First-principles data

Q: What does DFT-r2SCAN give for Y4AgIn (P4/mmm, #123)?
A: The imaginary part of the interband dielectric function at 3 eV is 10 and the imaginary part of the interband dielectric function at 5 eV is 4.9.

Q: What does DFT-r2SCAN give for KEu(SO4)2 (P-3m1, #164)?
A: The energy offset ΔE to the next same-spin valence band is 0.00 eV and the separation of the valence-band edges of the two spin channels is 0.26 eV.

Task: estimate the DFT-r2SCAN result for Mn2FeCoP2 (Pmc21, #26).
Answer: plasma energy 1.84 eV, square root of the mean-square Fermi velocity 1.85 ×10⁵ m/s, product of resistivity and mean free path 29.1 ×10⁻¹⁶ Ω m², minimum unscreened plasma frequency 0.86 eV, highest plasma frequency ωp in any direction 2.26 eV and figure of merit ρλ along the optimal transport axis 20.2 ×10⁻¹⁶ Ω m²

Q: What does DFT-r2SCAN give for LaY9In2 (P4/mmm, #123) (remark: With all its spins parallel, the crystal lies 14 meV per spin above this order in r2SCAN, which is far less than in the model. So its spins don't follow the model, and none of these values can be relied on)?
A: The Néel temperature is 271 K, the mean-field critical temperature is 524 K, the Curie–Weiss temperature is 300 K and the magnon band width is 822 meV.

Task: estimate the DFT-r2SCAN result for Sc3PdAl3Sn2 (P-62m).
Answer: EFG Vzz (Sn) -11.3 ×10²¹ V/m² and η of the EFG at Sn 0.00

Task: estimate the DFT-r2SCAN result for NiAu2Ga2 (P21/m, #11).
Answer: bulk elastic modulus 127 GPa

Q: What does r²SCAN+rVV10 give for Rb2CdP2Se6 (P21/c, #14)?
A: The bulk elastic modulus is 21 GPa.

Task: estimate the DFT-r2SCAN result for V2Cr3Si3 (Ibam, #72).
Answer: EFG Vzz (V) -1.69 ×10²¹ V/m², η of the EFG at V 0.58, absolute value of the nuclear quadrupole coupling constant of vanadium 2.12 MHz and highest-frequency V NQR line 0.438 MHz